Relaxed structures from a DFT study of interstitial H in amorphous In-Ga-Zn oxide (In:Ga:Zn = 2:1:3)

They can include metastable forms and reference structures, such as a clean host or a free molecule. Learned potentials proposed many of the starting structures, and made any amorphous part.

A periodic cell (Ga12HIn24O90Zn36, charge +1), relaxed in r2SCAN:
163
Lattice="12.7144 0 0 0 12.7144 0 0 0 12.7144" pbc="T T T"
O 1.745 3.267 0.115
Zn 10.189 11.019 0.081
O 12.14 11.234 0.343
Zn 7.743 9.245 0.532
O 9.13 0.034 0.592
O 11.828 1.509 0.662
Zn 12.631 9.293 0.653
O 5.856 0.328 1.006
Zn 9.912 1.869 1.008
Zn 5.198 11.256 0.958
In 3.455 4.178 1.124
O 2.313 5.965 1.053
Zn 4.674 7.371 1.059
Zn 10.121 7.458 1.115
O 1.787 9.31 1.079
O 9.633 9.439 1.238
O 1.88 0.537 1.282
O 6.628 7.821 1.335
Ga 0.106 12.709 1.25
Zn 0.227 2.971 1.37
O 11.702 4.545 1.384
In 7.164 5.776 1.416
Ga 0.414 5.943 1.4
O 12.071 7.571 1.5
O 7.063 10.667 1.703
O 5.104 5.483 1.821
In 7.589 0.003 2.137
O 9.036 6.072 2.178
O 4.296 10.54 2.566
O 9.739 2.355 2.902
Zn 2.482 1.429 2.99
O 6.929 1.815 3.014
O 3.594 3.281 2.997
O 4.346 7.895 2.961
In 6.08 9.222 2.976
In 2.595 9.283 2.956
O 12.219 12.479 2.973
O 0.968 2.763 3.136
In 10.451 4.472 3.097
O 0.504 5.702 3.288
In 9.485 10.092 3.334
Zn 10.637 0.759 3.547
Zn 12.248 7.723 3.534
O 9.078 12.156 3.549
Ga 4.865 6.194 3.56
O 7.99 8.668 3.838
Zn 5.147 2.232 3.862
In 2.074 4.52 3.928
O 3.966 0.732 3.992
O 1.332 8.191 4.139
Ga 8.046 2.66 4.154
O 10.726 6.393 4.216
O 11.134 9.215 4.194
O 6.527 6.111 4.284
In 8.593 6.669 4.333
O 8.687 4.413 4.43
O 2.157 10.829 4.504
In 4.256 11.493 4.519
O 6.158 10.358 4.692
Zn 12.712 2.521 4.809
O 3.643 5.63 4.757
In 0.348 11.962 4.801
O 11.266 3.693 4.958
O 1.212 1.125 5.34
O 6.205 3.04 5.342
O 11.17 0.298 5.41
In 12.085 5.631 5.625
O 8.725 1.909 5.706
Ga 7.487 9.433 5.679
O 9.089 10.393 5.742
O 1.071 4.363 5.803
Zn 6.292 4.88 5.909
In 9.04 12.471 5.875
In 1.553 9.134 5.959
Zn 3.852 6.931 6.185
O 8.698 7.753 6.211
In 10.642 8.905 6.231
O 3.602 8.799 6.317
O 12.649 10.547 6.28
In 9.545 3.813 6.397
H 6.322 11.965 6.368
O 7.011 12.653 6.39
O 12.516 7.509 6.526
O 4.551 11.35 6.548
Zn 6.589 1.782 6.776
Ga 1.832 1.568 6.992
Zn 11.439 1.056 7.135
O 5.444 6.218 7.097
O 7.891 4.989 7.209
O 2.985 2.977 7.308
O 6.528 9.096 7.263
Ga 2.007 4.5 7.38
O 10.953 5.112 7.366
Ga 4.748 9.632 7.603
O 2.672 6.198 7.657
In 7.297 7.158 7.79
Ga 4.109 12.404 7.949
O 9.839 12.678 7.906
O 2.328 0.105 8.001
O 0.249 1.849 7.988
O 10.409 2.624 7.952
Ga 12.594 10.384 8.117
O 1.267 9.161 8.176
O 10.909 9.594 8.224
O 5.064 1.236 8.269
O 7.619 2.135 8.543
In 0.668 7.007 8.457
Zn 11.925 3.611 8.662
Ga 9.295 1.497 8.85
Zn 7.242 4.09 8.819
O 0.801 4.771 8.787
Zn 10.057 5.877 8.86
In 4.389 6.166 9.03
O 4.609 11.007 9.024
Zn 3.953 2.685 9.067
O 4.272 8.412 9.122
O 8.931 7.483 9.206
Zn 1.055 0.683 9.428
O 5.353 4.072 9.352
O 12.41 11.686 9.359
Zn 10.413 11.749 9.532
Zn 6.408 0.909 9.588
O 11.606 6.911 9.635
O 6.282 6.809 9.743
Zn 2.539 9.117 9.684
O 8.746 4.741 10.034
O 2.339 2.384 10.137
In 10.459 8.682 10.086
O 1.691 7.432 10.315
O 7.4 12.184 10.275
O 10.031 0.938 10.482
Zn 7.665 10.428 10.603
O 11.974 3.447 10.717
In 1.367 4.156 10.829
O 3.373 5.182 10.778
Zn 5.404 8.528 10.817
Zn 4.083 11.49 10.789
In 7.98 6.627 10.949
O 9.68 10.533 10.882
O 2.261 10.561 10.956
Zn 0.387 11.091 11.204
O 0.626 0.472 11.297
Zn 5.187 4.43 11.273
Zn 12.696 7.372 11.27
O 4.211 0.596 11.393
Zn 11.695 1.605 11.358
O 6.998 1.923 11.375
O 7.35 8.77 11.396
O 12.1 9.167 11.42
Zn 8.01 3.587 11.514
Zn 8.409 0.475 11.581
Zn 2.577 6.607 11.872
In 10.895 4.79 12.043
In 2.385 1.369 12.074
O 0.203 5.684 12.116
O 9.829 6.681 12.05
O 4.057 7.805 12.092
O 4.899 10.291 12.067
O 6.873 5.164 12.158
Ga 5.509 1.482 12.401
Zn 3.092 9.567 12.47
O 4.681 3.098 12.6
O 9.481 3.396 12.674

A periodic cell (Ga12HIn24O90Zn36, charge +1), relaxed in HSE06:
163
Lattice="12.7144 0 0 0 12.7144 0 0 0 12.7144" pbc="T T T"
O 1.756 3.269 0.104
Zn 10.194 11.003 0.079
O 12.145 11.238 0.343
Zn 7.725 9.246 0.54
O 9.129 0.032 0.588
O 11.84 1.508 0.665
Zn 12.641 9.291 0.655
O 5.885 0.34 0.992
Zn 9.924 1.862 1.021
O 2.318 5.949 1.034
Zn 5.195 11.278 0.972
In 3.459 4.179 1.122
Zn 4.66 7.37 1.073
Zn 10.125 7.448 1.112
O 1.791 9.329 1.104
O 9.62 9.434 1.245
O 1.873 0.554 1.269
O 6.615 7.83 1.349
Ga 0.109 12.709 1.253
Zn 0.241 2.972 1.37
O 11.702 4.543 1.407
In 7.157 5.801 1.408
Ga 0.42 5.948 1.395
O 12.073 7.57 1.503
O 7.052 10.67 1.714
O 5.112 5.493 1.826
In 7.601 12.707 2.131
O 9.016 6.064 2.187
O 4.299 10.547 2.583
O 9.755 2.345 2.91
Zn 2.501 1.449 2.97
O 6.952 1.786 3.026
O 3.599 3.307 2.993
O 4.349 7.908 2.972
In 6.073 9.233 2.981
In 2.601 9.302 2.967
O 12.241 12.482 2.979
O 0.994 2.791 3.136
In 10.447 4.465 3.113
O 0.534 5.729 3.272
In 9.477 10.067 3.34
Zn 12.265 7.712 3.545
O 9.08 12.121 3.541
Zn 10.632 0.726 3.558
Ga 4.876 6.207 3.559
O 7.98 8.663 3.845
Zn 5.161 2.229 3.859
In 2.083 4.55 3.926
O 3.974 0.733 3.979
Ga 8.062 2.641 4.156
O 10.72 6.367 4.224
O 1.336 8.232 4.155
O 11.104 9.18 4.209
O 6.532 6.112 4.287
In 8.59 6.662 4.327
O 8.689 4.396 4.432
O 2.175 10.849 4.502
In 4.263 11.506 4.523
O 3.646 5.652 4.745
O 6.144 10.342 4.7
Zn 0.03 2.561 4.802
In 0.369 11.981 4.801
O 11.266 3.693 4.966
O 6.213 3.031 5.345
O 11.164 0.269 5.414
O 1.2 1.136 5.352
O 8.738 1.894 5.705
In 12.059 5.623 5.65
Ga 7.476 9.43 5.68
O 9.077 10.379 5.75
O 1.07 4.39 5.793
Zn 6.308 4.879 5.901
In 9.045 12.45 5.88
In 1.576 9.165 5.96
Zn 3.854 6.928 6.199
O 8.689 7.734 6.207
In 10.612 8.866 6.225
O 3.599 8.8 6.343
O 12.703 10.575 6.274
In 9.537 3.803 6.398
H 6.33 11.959 6.354
O 7.018 12.642 6.365
O 12.49 7.489 6.533
O 4.563 11.356 6.545
Zn 6.601 1.767 6.77
Ga 1.824 1.573 6.998
Zn 11.424 1.057 7.123
O 5.452 6.217 7.103
O 7.896 4.986 7.203
O 2.964 2.986 7.304
O 6.528 9.088 7.267
Ga 1.996 4.51 7.376
O 10.933 5.095 7.373
Ga 4.753 9.63 7.612
O 2.677 6.192 7.669
In 7.293 7.156 7.792
O 10.405 2.618 7.946
Ga 4.111 12.402 7.944
O 9.828 12.677 7.906
O 2.337 0.117 7.996
O 0.24 1.841 7.985
Ga 12.591 10.376 8.094
O 1.256 9.148 8.164
O 10.914 9.583 8.184
O 5.063 1.226 8.275
In 0.665 7.01 8.45
O 7.623 2.136 8.535
Zn 11.924 3.6 8.666
Ga 9.293 1.497 8.84
Zn 7.238 4.095 8.815
O 0.796 4.777 8.783
Zn 10.042 5.881 8.861
Zn 3.95 2.688 9.049
In 4.401 6.167 9.023
O 4.58 11.002 9.02
O 4.278 8.404 9.134
O 8.928 7.5 9.21
O 5.347 4.076 9.349
Zn 1.051 0.672 9.415
O 12.408 11.659 9.352
Zn 10.422 11.774 9.54
Zn 6.42 0.92 9.589
O 11.597 6.928 9.612
O 6.293 6.797 9.738
Zn 2.531 9.105 9.675
O 8.727 4.75 10.028
In 10.472 8.7 10.047
O 2.338 2.394 10.137
O 1.664 7.431 10.313
O 7.384 12.182 10.292
O 10.026 0.94 10.472
Zn 7.686 10.422 10.583
O 11.981 3.458 10.722
In 1.37 4.155 10.821
O 3.37 5.188 10.758
Zn 5.397 8.522 10.835
Zn 4.078 11.489 10.795
In 7.988 6.63 10.942
O 9.687 10.525 10.861
O 2.254 10.548 10.953
Zn 0.385 11.085 11.2
O 0.62 0.475 11.279
Zn 5.189 4.436 11.267
Zn 12.668 7.356 11.255
O 4.189 0.599 11.424
Zn 11.689 1.616 11.363
O 6.987 1.938 11.374
O 7.341 8.771 11.397
O 12.072 9.154 11.432
Zn 8.017 3.603 11.53
Zn 8.398 0.489 11.581
Zn 2.582 6.608 11.852
In 2.364 1.374 12.061
In 10.908 4.776 12.072
O 0.196 5.677 12.123
O 9.818 6.633 12.067
O 4.046 7.814 12.107
O 4.881 10.306 12.088
O 6.884 5.182 12.165
Ga 5.501 1.493 12.401
Zn 3.08 9.575 12.474
O 4.699 3.12 12.612
O 9.511 3.362 12.644

A periodic cell (Ga12In24O90Zn36), relaxed in r2SCAN:
162
Lattice="12.7144 0 0 0 12.7144 0 0 0 12.7144" pbc="T T T"
Zn 10.192 11.017 0.047
O 1.741 3.269 0.106
O 12.135 11.245 0.347
Zn 7.708 9.284 0.536
O 9.131 0.052 0.555
O 11.832 1.528 0.64
Zn 12.691 9.322 0.694
O 5.864 0.341 0.993
Zn 9.922 1.88 1.002
O 2.301 5.975 1.026
In 3.449 4.192 1.101
Zn 4.641 7.433 1.066
Zn 10.134 7.475 1.11
Zn 5.17 11.275 1.112
O 9.629 9.446 1.188
O 1.824 9.463 1.216
Ga 0.089 0.011 1.258
O 1.872 0.543 1.303
O 6.61 7.837 1.321
Zn 0.238 2.968 1.38
O 11.716 4.553 1.384
Ga 0.416 5.956 1.401
In 7.135 5.793 1.456
O 12.095 7.593 1.504
O 5.063 5.524 1.805
O 7.092 10.687 1.775
In 7.607 0.066 2.107
O 9.047 6.061 2.14
O 4.455 10.679 2.827
O 6.944 1.935 2.902
O 9.74 2.398 2.874
O 3.579 3.279 2.959
O 4.338 7.957 2.953
In 6.138 9.185 3.032
O 12.148 12.526 2.955
Zn 2.497 1.362 3.058
O 0.979 2.749 3.145
In 10.444 4.489 3.086
In 2.674 9.509 3.104
O 0.528 5.723 3.284
In 9.507 10.112 3.287
Ga 4.836 6.25 3.541
Zn 12.355 7.78 3.549
O 9.062 12.168 3.512
Zn 10.593 0.816 3.573
Zn 5.155 2.303 3.782
O 8.101 8.652 3.752
In 2.071 4.507 3.918
O 4.035 0.779 4.062
Ga 7.971 2.727 4.165
O 6.53 6.146 4.208
O 10.749 6.427 4.19
O 1.431 8.212 4.184
O 11.189 9.285 4.157
In 8.622 6.697 4.314
O 8.687 4.462 4.434
O 1.987 10.89 4.568
O 3.665 5.589 4.737
Zn 12.7 2.535 4.808
In 4.968 11.777 4.751
In 0.215 11.931 4.796
O 11.259 3.713 4.949
O 6.156 10.022 4.892
O 1.145 1.103 5.331
O 6.224 3.098 5.277
O 11.076 0.257 5.401
In 12.068 5.653 5.622
O 6.716 0.022 5.694
O 8.736 1.95 5.662
O 1.054 4.377 5.791
Ga 7.57 9.364 5.844
O 9.098 10.417 5.772
In 8.822 12.496 5.787
Zn 6.3 4.925 5.869
In 1.61 9.256 5.976
Zn 3.799 6.865 6.173
O 8.664 7.764 6.224
In 10.728 9.014 6.218
O 12.537 10.522 6.343
In 9.533 3.82 6.39
O 3.583 8.696 6.403
O 12.472 7.52 6.541
O 4.25 11.194 6.584
Zn 6.485 1.674 6.652
Ga 1.776 1.502 6.983
Zn 11.344 1.026 7.104
O 5.434 6.211 7.093
O 7.876 4.994 7.208
O 2.926 2.923 7.296
Ga 1.961 4.452 7.385
O 10.94 5.098 7.369
O 6.576 9.107 7.458
Ga 4.75 9.589 7.619
O 2.651 6.139 7.668
In 7.279 7.12 7.839
O 10.36 2.607 7.949
O 9.687 12.653 7.85
O 0.179 1.806 7.967
Ga 4.053 12.328 7.964
O 2.281 0.09 8.055
O 5.026 1.174 8.2
O 1.261 9.179 8.197
Ga 12.571 10.373 8.179
O 10.866 9.606 8.288
O 7.546 2.083 8.447
In 0.659 7.008 8.439
Zn 11.891 3.574 8.659
Ga 9.226 1.475 8.818
Zn 7.207 4.04 8.78
O 0.762 4.749 8.785
Zn 10.049 5.865 8.865
Zn 3.926 2.633 9.034
In 4.361 6.143 9.02
O 4.638 10.996 9.08
O 8.911 7.452 9.239
O 4.257 8.386 9.159
O 5.32 4.026 9.333
Zn 1.001 0.693 9.438
Zn 10.331 11.69 9.439
O 12.349 11.695 9.39
Zn 6.357 0.889 9.553
O 11.6 6.908 9.634
Zn 2.533 9.117 9.711
O 6.248 6.744 9.786
O 8.701 4.715 10.012
O 2.317 2.381 10.132
In 10.436 8.654 10.135
O 7.371 12.176 10.245
O 1.677 7.418 10.299
O 10 0.922 10.435
Zn 7.624 10.41 10.559
O 11.96 3.434 10.71
In 1.351 4.152 10.822
O 3.371 5.176 10.781
Zn 5.39 8.479 10.821
Zn 4.113 11.471 10.844
O 9.64 10.519 10.869
In 7.966 6.598 10.975
O 2.25 10.555 10.985
Zn 0.372 11.101 11.215
O 0.61 0.475 11.309
Zn 11.652 1.591 11.341
O 6.981 1.917 11.334
Zn 5.198 4.424 11.252
Zn 12.693 7.374 11.269
O 4.2 0.611 11.377
O 7.303 8.771 11.396
Zn 8.393 0.461 11.546
Zn 8.002 3.575 11.51
O 12.098 9.163 11.458
Zn 2.575 6.608 11.855
In 10.904 4.79 12.044
O 9.843 6.696 12.03
In 2.371 1.365 12.078
O 0.195 5.681 12.103
O 4.012 7.85 12.096
O 6.876 5.148 12.191
O 4.872 10.34 12.207
Ga 5.503 1.486 12.385
Zn 3.07 9.611 12.54
O 4.69 3.108 12.593
O 9.498 3.383 12.631

A periodic cell (Ga12HIn24O90Zn36, charge +1), relaxed in r2SCAN:
163
Lattice="12.7144 0 0 0 12.7144 0 0 0 12.7144" pbc="T T T"
Zn 10.158 11.009 0.124
O 1.726 3.292 0.153
O 12.128 11.217 0.334
Zn 7.702 9.285 0.538
O 9.132 0.029 0.626
O 11.845 1.482 0.675
Zn 12.599 9.269 0.66
O 2.302 5.988 0.995
Zn 4.663 7.422 1.045
O 5.872 0.302 1.06
Zn 9.973 1.898 1.105
In 3.45 4.203 1.131
Zn 10.056 7.438 1.113
O 1.757 9.3 1.088
Zn 5.172 11.241 1.064
O 9.609 9.425 1.239
O 1.862 0.501 1.319
O 11.592 4.473 1.325
O 6.592 7.833 1.269
Ga 0.1 12.667 1.266
Zn 0.201 2.976 1.412
In 7.139 5.812 1.407
Ga 0.388 5.918 1.352
O 12.024 7.538 1.479
O 5.08 5.502 1.79
O 7.058 10.652 1.797
O 9.022 5.997 2.16
In 7.597 12.699 2.183
O 4.26 10.499 2.632
O 9.751 2.345 2.945
Zn 2.459 1.386 3.011
O 6.927 1.805 3.022
O 3.554 3.208 2.961
O 4.362 7.875 2.992
In 2.581 9.228 2.963
O 12.214 12.4 2.977
In 10.456 4.458 3.125
In 6.091 9.205 3.095
O 0.9 2.663 3.18
O 0.494 5.569 3.188
In 9.351 10.03 3.392
Zn 10.652 0.714 3.487
Ga 4.86 6.155 3.545
Zn 12.132 7.74 3.502
O 9.101 12.14 3.591
O 7.971 8.536 3.685
Zn 5.123 2.202 3.865
In 2.022 4.415 3.933
O 3.919 0.725 4.089
O 1.229 8.155 4.063
Ga 7.962 2.678 4.22
O 10.751 6.363 4.171
O 6.516 6.008 4.263
In 8.577 6.659 4.349
O 11.034 9.202 4.259
O 8.696 4.389 4.466
O 2.121 10.767 4.527
O 6.075 10.619 4.646
In 4.146 11.489 4.609
O 3.632 5.513 4.697
In 0.371 11.959 4.811
Zn 12.634 2.406 4.85
O 11.265 3.679 4.999
O 6.228 2.961 5.343
O 11.266 0.449 5.378
O 1.257 1.098 5.392
In 12.056 5.625 5.641
O 8.657 1.866 5.753
O 1.069 4.414 5.826
O 8.948 10.39 5.77
Zn 6.316 4.823 5.91
In 1.427 9.035 5.92
In 9.219 12.502 5.884
Zn 3.798 6.763 6.133
O 3.515 8.63 6.132
Ga 7.099 10.544 6.155
O 8.94 7.408 6.307
In 10.458 8.879 6.263
O 12.616 10.558 6.266
In 9.548 3.797 6.419
O 12.563 7.472 6.535
O 4.33 11.149 6.749
Zn 6.7 1.577 6.761
O 7.257 12.307 6.767
Ga 1.919 1.555 7.021
O 5.472 6.255 7.067
Zn 11.568 1.08 7.181
O 7.867 4.91 7.211
O 3.006 3.017 7.302
O 6.466 9.204 7.272
Ga 1.984 4.497 7.408
O 10.965 5.091 7.405
Ga 4.606 9.415 7.42
O 2.725 6.171 7.714
In 7.321 7.242 7.673
O 10.075 12.663 7.869
O 5.13 1.358 8.044
O 0.343 1.882 8.028
O 10.422 2.603 7.959
Ga 4.252 12.439 8.025
O 2.451 0.141 8.087
Ga 12.564 10.376 8.089
O 1.24 9.149 8.151
O 10.876 9.591 8.224
In 0.646 6.996 8.469
H 7.669 11.925 8.471
O 7.652 2.033 8.614
Zn 11.903 3.639 8.675
Ga 9.336 1.407 8.816
Zn 7.265 3.983 8.787
O 0.794 4.792 8.814
Zn 9.993 5.939 8.796
Zn 4 2.674 9.023
In 4.448 6.103 9.015
O 4.224 8.735 9.104
O 8.887 7.546 9.206
O 5.392 4.081 9.376
O 12.456 11.655 9.364
O 5.186 11.769 9.439
O 7.885 12.016 9.439
Zn 1.127 0.683 9.453
Zn 6.36 0.725 9.579
O 11.572 6.906 9.638
Zn 10.456 11.723 9.56
O 6.215 6.982 9.687
Zn 2.429 9.152 9.71
O 8.702 4.78 10.02
In 10.472 8.68 10.105
O 2.396 2.417 10.166
O 1.673 7.435 10.311
Zn 7.78 10.414 10.396
O 10.094 0.883 10.462
O 11.969 3.44 10.713
In 1.365 4.16 10.838
O 3.383 5.192 10.77
Zn 5.378 8.672 10.807
In 7.907 6.675 10.907
O 9.715 10.524 10.924
Zn 4.009 11.558 10.892
O 2.26 10.603 10.968
Zn 0.365 11.091 11.215
O 0.625 0.477 11.296
O 6.952 1.752 11.323
Zn 5.15 4.42 11.293
Zn 12.678 7.334 11.281
Zn 11.719 1.611 11.367
Zn 7.901 3.615 11.444
O 7.323 8.894 11.366
O 12.128 9.143 11.414
O 4.128 0.635 11.591
Zn 8.646 0.922 11.725
Zn 2.596 6.63 11.851
In 10.808 4.737 12.002
In 2.324 1.397 12.134
O 6.86 5.18 12.129
O 0.147 5.645 12.109
O 9.75 6.628 12.052
O 4.056 7.845 12.056
O 4.855 10.33 12.141
O 9.453 3.101 12.419
Ga 5.487 1.473 12.484
Zn 3.072 9.583 12.506
O 4.795 3.148 12.689

A periodic cell (Ga12HIn24O90Zn36, charge +1), relaxed in HSE06:
163
Lattice="12.7144 0 0 0 12.7144 0 0 0 12.7144" pbc="T T T"
O 1.74 3.288 0.148
Zn 10.166 10.993 0.107
O 12.129 11.219 0.333
Zn 7.675 9.283 0.541
O 9.136 0.033 0.611
O 11.857 1.486 0.678
Zn 12.613 9.265 0.658
O 5.912 0.308 1.037
O 2.312 5.972 0.987
Zn 9.986 1.895 1.108
In 3.459 4.204 1.127
Zn 4.651 7.427 1.061
Zn 10.063 7.427 1.096
O 1.762 9.313 1.097
Zn 5.176 11.263 1.077
O 9.593 9.419 1.225
O 1.85 0.507 1.308
O 6.577 7.842 1.288
Ga 0.095 12.665 1.273
Zn 0.216 2.976 1.419
O 11.601 4.475 1.356
In 7.134 5.838 1.406
Ga 0.403 5.931 1.366
O 12.023 7.537 1.487
O 5.085 5.515 1.796
O 7.066 10.656 1.816
O 9.007 6.001 2.168
In 7.615 12.703 2.168
O 4.259 10.508 2.634
O 9.769 2.339 2.945
Zn 2.476 1.398 2.986
O 6.949 1.789 3.022
O 3.569 3.233 2.954
O 4.361 7.894 3.008
In 2.577 9.261 2.965
O 12.229 12.406 2.987
In 10.449 4.453 3.136
In 6.08 9.219 3.103
O 0.939 2.686 3.18
O 0.531 5.586 3.193
In 9.315 10.03 3.351
Zn 10.652 0.7 3.516
Ga 4.869 6.174 3.544
Zn 12.108 7.75 3.516
O 9.096 12.122 3.576
O 7.956 8.541 3.689
Zn 5.139 2.2 3.851
In 2.05 4.438 3.928
O 1.195 8.226 4.037
O 3.925 0.73 4.072
Ga 7.973 2.667 4.217
O 10.752 6.346 4.188
O 6.526 6.013 4.251
In 8.577 6.664 4.335
O 10.956 9.186 4.276
O 8.7 4.38 4.458
O 2.136 10.786 4.522
In 4.134 11.505 4.605
O 3.638 5.541 4.693
O 6.037 10.613 4.654
In 0.378 11.954 4.811
Zn 12.699 2.464 4.856
O 11.271 3.675 4.995
O 6.242 2.954 5.331
O 11.244 0.388 5.391
O 1.234 1.084 5.41
In 12.07 5.604 5.644
O 8.676 1.864 5.742
O 1.079 4.364 5.811
O 8.884 10.419 5.774
Zn 6.359 4.824 5.886
In 1.427 9.004 5.923
In 9.198 12.505 5.889
Zn 3.814 6.756 6.161
O 3.498 8.62 6.171
In 10.326 8.929 6.243
O 12.656 10.544 6.25
Ga 7.045 10.574 6.166
O 8.893 7.412 6.299
In 9.557 3.792 6.409
O 0.021 7.362 6.529
O 4.342 11.162 6.749
Zn 6.688 1.585 6.758
O 7.239 12.328 6.76
Ga 1.907 1.54 7.029
O 5.5 6.245 7.069
Zn 11.55 1.073 7.163
O 7.885 4.889 7.196
O 2.991 2.996 7.308
O 6.448 9.217 7.28
Ga 1.981 4.48 7.4
O 10.961 5.086 7.395
Ga 4.589 9.431 7.434
O 2.774 6.115 7.74
In 7.299 7.264 7.679
O 10.424 2.603 7.949
O 10.051 12.666 7.871
O 5.123 1.361 8.043
O 0.329 1.861 8.026
Ga 4.251 12.444 8.029
O 2.452 0.135 8.09
Ga 12.553 10.356 8.062
O 1.219 9.136 8.161
O 10.871 9.558 8.165
In 0.675 6.975 8.481
H 7.671 11.926 8.485
O 7.653 2.031 8.606
Zn 11.907 3.631 8.678
Ga 9.335 1.417 8.805
Zn 7.272 3.98 8.774
O 0.804 4.778 8.814
Zn 9.983 5.939 8.785
Zn 3.988 2.665 9.021
In 4.485 6.032 9.007
O 4.224 8.801 9.126
O 8.881 7.559 9.204
Zn 1.118 0.669 9.443
O 5.398 4.061 9.389
O 12.435 11.615 9.354
O 7.873 12.008 9.448
O 5.173 11.803 9.454
Zn 6.364 0.735 9.573
O 11.571 6.917 9.611
Zn 10.452 11.751 9.569
O 6.208 6.972 9.679
Zn 2.415 9.152 9.709
O 8.674 4.79 10.006
In 10.491 8.688 10.06
O 2.388 2.415 10.175
O 1.661 7.429 10.319
Zn 7.79 10.393 10.389
O 10.085 0.898 10.453
O 11.976 3.455 10.724
In 1.372 4.152 10.84
O 3.391 5.181 10.771
Zn 5.361 8.67 10.813
In 7.912 6.675 10.894
O 9.72 10.506 10.896
Zn 4.015 11.569 10.914
O 2.257 10.607 10.971
Zn 0.363 11.085 11.209
O 0.611 0.478 11.279
O 6.949 1.773 11.323
Zn 5.164 4.423 11.308
Zn 12.655 7.314 11.265
Zn 11.712 1.623 11.371
O 7.312 8.879 11.365
O 12.101 9.124 11.423
Zn 7.925 3.641 11.464
O 4.109 0.646 11.635
Zn 8.637 0.933 11.719
Zn 2.612 6.626 11.839
In 10.835 4.728 12.042
In 2.297 1.392 12.128
O 6.873 5.203 12.139
O 0.152 5.641 12.126
O 9.745 6.579 12.057
O 4.047 7.857 12.073
O 4.852 10.343 12.162
O 9.476 3.103 12.419
Ga 5.488 1.486 12.484
Zn 3.067 9.595 12.502
O 4.821 3.165 12.712
